r²SCAN+rVV10 predicts that Cs₂NaSbBr₆ (Fm3̄m) has a distance to the convex hull of 15 meV per atom, a cohesive energy of 2.93 eV per atom, a density of 4.16 g/cm^3 and an E_form (SOC) of -1.489 eV per atom.
r²SCAN predicts that Sr2MgAu (Amm2) has an interband contribution to ε2 at 0.5 eV of 78, an interband contribution to ε2 at 0.75 eV of 53, an interband contribution to ε2 at 1 eV of 34, an interband contribution to ε2 at 1.25 eV of 20, an interband contribution to ε2 at 1.5 eV of 11 and an interband contribution to ε2 at 2 eV of 5.9.
r²SCAN+U+rVV10 gives Mn(BF₄)₂ (C2/m) an energy separation between the spin-up and spin-down valence band maxima of 1.72 eV and an E_CBM(opposite spin) − E_CBM of 0.16 eV.
r²SCAN+rVV10 gives RbMg₄Sb₃ (P4/mmm) a V/N of 30.7 Å³/atom.
r²SCAN gives AgNiS₂ (R3̄m) a DOS(EF) of 0.51 per eV per atom.
r²SCAN+rVV10 shifted to the HSE06 gap predicts that CrSeS (P63mc) has a refractive index at 589 nm (E ⊥ c) of 4.67 and a c-axis refractive index at 589 nm of 3.88.
r²SCAN predicts that LaZn₂As₂ (P3̄m1) has a V/N of 22.0 Å³/atom.
HSE predicts that Gd₃CCl₃ (I4₁32) has a theoretical energy band gap of 0.00 eV.
r²SCAN predicts that Ca₃PtAl₃ (C2/m) has a mean atoms-in-molecules (AIM) charge on Ca of 1.34 e, a mean atoms-in-molecules (AIM) charge on Pt of -3.27 e and a mean atoms-in-molecules (AIM) charge on Al of -0.25 e.
r²SCAN predicts that SrPdAl₉ (P6₃/mmc) has a heat of formation of -0.29 eV per atom.
r²SCAN+rVV10 shifted to the HSE06 gap predicts that C₆H₁₂O (Pc) has a n∞ of 1.58, an optical permittivity ε_opt of 2.50, an index of refraction at 589 nm of 1.59, a birefringence in the long-wavelength limit of 0.019, a birefringence value (Δn) at λ = 589 nm of 0.020 and an Abbe number of 73.
r²SCAN+rVV10 gives K2NaSnAs2 (Ibam) an As 4s-band center vs. EF (occupied states) of -10.66 eV, an As 4p orbital occupancy per atom of 4.2 and an As 4p-band center vs. EF (occupied states) of -2.50 eV.